Calculated properties

- bare Ru(0001), reaction HfCp2Me2 → C12H15Hf* + H* (by C-H scission; HfCp2Me2 = bis(cyclopentadienyl)dimethylhafnium) at a full inhibitor layer of trimethoxy(propyl)silane (bound by Si(nPr)(OMe)3 → SiC6H15O3* + ½ H2; 1.9 per nm²), less one molecule per cell,, 1.57 nm² cell: r²SCAN+rVV10 Bader net atomic charge of the reacting Ru at the saddle point 0.05 e, Bader net atomic charge of the reacting C at the saddle point -0.32 e, Bader net atomic charge of the reacting H at the saddle point -0.04 e